Calculated properties

Compound; Space group; System; Functional; Remark; Result
amorphous InGaZnO_x (In/Ga/Zn molar ratio 1/2/1); -; "In atom (bonded to 6 O; 3.55 Å from the defect) at interstitial H (charge -1; as a hydroxyl; nearest metals Zn at 2.5 Å, Zn at 2.5 Å, Ga at 2.6 Å, Ga at 2.6 Å and Ga at 2.9 Å)"; r2SCAN meta-GGA; "not checked against measurements; a learned potential made the glass; metals trap two of the electrons, and in HSE06 such forms are almost never as stable as charge +1; includes a lasting rearrangement of the glass; without the cell's charged background, about 0.2 eV higher per unit of positive charge; with the core hole its sign may differ"; "In 1s XPS binding energy shift (initial-state approximation) referenced to the mean of all In sites in the defect-free film -0.25 eV; initial-state contribution to the In 1s binding energy shift, referenced to the same atom with no defect present 0.09 eV"
ordered Hf0.5Zr0.5O2; Pc; Ga_Hf-Ga_Hf pair, polar orthorhombic phase, Hf and Zr in alternate (001) planes, charge -1, spin 1/2, about C1 symmetry, nucleus: O with 2 Hf at 2.04 to 2.14 Å and 1 Zr at 2.15 Å, 4.92 Å from the atom with the most spin; DD-PBE0 on HSE06 geometries; this charge is never the stable one; "isotropic hyperfine parameter a for ¹⁷O -3.30 MHz; ¹⁷O anisotropic hfi parameter (A∥ − a)/2 -3.15 MHz; C_Q(¹⁷O) 1.35 MHz; net unpaired spin inside the atomic Voronoi polyhedron 0.018 electrons"
trimolybdenum silicide; Pm-3n; He_i center, a further low-energy position, He adjacent to 3 Mo and 1 Si, 1.66 Å off the closest undisplaced Si site; RPBE on rescaled r2SCAN geometries; not checked against measurements; E − E_ref (no ZPE, ref. = most stable site in r2SCAN, with He adjacent to 3 Mo + 2 Si) 0.25 eV
Re(0001) (clean surface); -; ordered monolayer of the thiol C10H5F17S (R-SH → RS* + ½ H2, R = 1H,1H,2H,2H-perfluorodecyl), 3.81 molecules/nm², 1 per cell; rev-vdW-DF2; -; "number of gauche defects in the tails 1 per cell; average number of bonds formed with the substrate 3 per molecule; average S–Re bond length (molecule–surface) 2.42 angstrom"
hydroxylated wurtzite ZnO(0001) (5.6 bridging OH/nm²); -; "surface O atom (bonded to H and 2 Zn; accepting an H bond from O; 0.2 Å above the adsorbate-free surface's top heavy atom) beside the adsorbed product of the step O-H* + SnMe(NMe2)3 → O-SnMe(NMe2)2* + HNMe2, θ = 0.92 nm⁻²"; r2SCAN ΔSCF on r2SCAN+rVV10 geometries; "its lab check passed, but had no case like this; the slab has an unscreened polarization field; the slab's own field lowers the top's lines by roughly 0.2 eV against the substrate's; the product may have lower forms"; "O 1s binding energy (referenced to the vacuum level of the adsorbate-free surface, calibrated to one measured line) 534.53 eV; O 1s core-level shift with respect to the substrate line 1.26 eV; O 1s core-level shift excluding final-state screening, relative to the same line of the substrate 0.27 eV"
Si₂Ge≡Ge• centre near the SiO2/relaxed Si0.25Ge0.75(001) interface; -; 0.9 Å into the Si0.25Ge0.75 from interface 1, total charge 0, reaction: Ge• + H2O → Ge-OH + H; HISS; "one path at one site in one model; the released atom ends up bonded, not free; not checked against measurements"; "initial-state energy relative to the isolated neutral dangling bond and gas-phase H2O -0.07 eV; relative energy of the transition state (zero: separated neutral dangling bond and H2O gas molecule) 1.22 eV"
TiSi2; Cmcm; Be migration by the interstitial mechanism, axes a < c < b; r2SCAN meta-GGA; not checked against measurements; "migration energy along [001] 2.36 eV; migration barrier within the (010) plane 2.44 eV; migration barrier in all three dimensions 2.85 eV; transition-state solution energy of Be, highest saddle, vs. elemental bulk Be 4.03 eV"
monoclinic hafnium(IV) oxide; P21/c; Ti_Hf-Li_i pair, charge -1, spin 1, about C1 symmetry, nucleus: O with 3 Hf at 2.09 to 2.18 Å and 1 Ti at 2.19 Å, 2.19 Å from the atom with the most spin; PBEsol on HSE06 geometries; -; "isotropic hyperfine parameter a for ¹⁷O 2.63 MHz; ¹⁷O anisotropic hfi parameter (A∥ − a)/2 0.87 MHz; net unpaired spin inside the atomic Voronoi polyhedron 0.039 electrons"
α-In2Se3-type monolayer GaInTe3 (Te-Ga-Te-In-Te, bottom to top); -; the polar form is the one with its fourfold metal below, lowest form kept from a search in a 1×1 cell, on the polar form's lattice, space group P3m1; r2SCAN+rVV10; "not checked against measurements; the gap closes away from the polar form, so it's sensitive to the k-mesh; only roughly relaxed, and may have returned to the polar or another known form"; energy measured from that of the polar configuration 11.00 meV per 5-atom cell
the aqueous cleavage of the Si-Si bond of SiH2-SiH2 in the ring SiH2(SiH2)5 (a cluster model of amorphous silicon) by F⁻; -; 3 further explicit waters, etchant at 1 mol/L, an alternative to the lowest path found, associative path; r2SCAN-D4/SMD//B3LYP-D4; "this method missed its lab check; rough, as a constrained structure stands in for a saddle"; ΔG‡(25 °C, largest rise from reactants or any earlier minimum) 96.4 kJ/mol
OH/H-terminated Ge(100)-(2×1), one of each per dimer, with all OH groups on the same side of the dimer row; -; reaction O-H* + SiH2Cl2 → O-SiH2Cl* + HCl (first ligand exchange), lateral cell area of 1.28 nm²; r2SCAN+rVV10; not checked against measurements; "pre-reaction adsorption energy, negative when bound -0.65 eV; net reaction energy including product desorption, from separated reactants to separated products -0.33 eV; ΔE_rxn from the separated reactants to the separated products, at the most favourable site found -0.43 eV; E(adsorbed products) − E(separated reactants), before desorption -0.80 eV; product desorption energy 0.47 eV"
hydrogenated amorphous silicon (a-Si:H) containing 10% hydrogen (H12Si108 supercell); -; reaction Si-H + NH3 → Si-NH2 + H2 of one molecule with one Si-H bond, at one representative 1.5 Å bond, attacked Si with bond lengths Si–H 1.50 Å and Si–Si 2.35, 2.36 and 2.36 Å, leaving H bonded to 1 Si; transition-state theory on r2SCAN+rVV10; "not checked against measurements; a learned potential made the glass; some cells of the glass have a lower form; the highest of 2 saddles; no tunnelling or back reaction"; "decadic logarithm of the rate in s⁻¹, normalised per bond, with the dissolved molecules in equilibrium with 1 bar of gas at 400 °C -6.5; decadic logarithm of the rate in s⁻¹, normalised per bond, with the dissolved molecules in equilibrium with 1 bar of gas at 900 °C -1.6"
AlN(0001) slab at 75 % F coverage, counted per top-layer Al; -; etch step *AlF + *N + HF(g) + HF(g) → *AlF-F + *N-H + HF(g) (HF splitting its H-F bond over AlF and N, with a second HF as the proton's relay), initial-state bond distances from one N at the site to Al: 1.91, 1.93, 1.94 and 1.95 Å, surface cell of 1.00 nm²; HSE06-D3(BJ)//r2SCAN+rVV10; "one edge is a state of the slab's back; the polar slab has an unscreened field"; "calculated E_gap (thin slab, incl. surface states, before reaction) 3.95 eV; E_HOMO − E_vac of the slab before reaction -9.03 eV; energy of the lowest unoccupied state of the initial slab, referenced to vacuum -5.08 eV"
In-Ga-O in the amorphous phase (In:Ga at. ratio 2:1); -; "O atom (bonded to 1 In and 3 Ga; 3.78 Å from the defect) at interstitial H (charge -1; as H on metal; nearest metals In at 1.8 Å, In at 1.8 Å, Ga at 3.0 Å, Ga at 3.1 Å and In at 3.3 Å)"; r2SCAN meta-GGA; "such values missed their lab check; a learned potential made the glass; usually not the lowest form at this charge; the sign means little, as η is near 1"; "¹⁷O quadrupolar coupling constant C_Q 1.99 MHz; asymmetry parameter η of the electric field gradient tensor 0.97"
H3PO4-induced Si-Br cleavage in Si(SiH3)3-Br (halogen-etched Si cluster model, aqueous); -; associative attack at 1 molar etchant, with 3 more water molecules included explicitly; LC-ωPBE-D3(BJ)/SMD//B3LYP-D4; "this method missed its lab check; the change with temperature is unreliable"; "decadic logarithm of the Eyring–Polanyi rate per bond in s⁻¹ at 80 °C with etchant at 1 mol dm⁻³ 7.0; decadic logarithm of the Eyring–Polanyi rate per bond in s⁻¹ at 160 °C with etchant at 1 mol dm⁻³ 6.3"
In-Ga-O in the amorphous phase (In:Ga at. ratio 1:5); -; "O atom (bonded to 3 Ga; 3.26 Å from the defect) at an O vacancy (charge +2; the missing O was bonded to 3 Ga; nearest metals Ga at 1.8 Å, Ga at 2.3 Å, Ga at 2.4 Å, Ga at 2.5 Å and In at 3.5 Å)"; r2SCAN meta-GGA; "such values missed their lab check; a learned potential made the glass"; "¹⁷O quadrupolar coupling constant C_Q 5.01 MHz; asymmetry parameter η of the electric field gradient tensor 0.75"